Calculated properties

[r2SCAN+rVV10] β-ZrF4 (100) surface, ligand transfer F* + HBr → Br* + HF, which hands Br to a top Zr atom (originally bonded to 6 F), 1.54 nm² cell: net Bader charge on the reacting Zr atom at the saddle point = 2.86 e, net Bader charge on the reacting F atom at the saddle point = -0.70 e, net Bader charge on the reacting H atom at the saddle point = 0.44 e, net Bader charge on the reacting Br atom at the saddle point = -0.38 e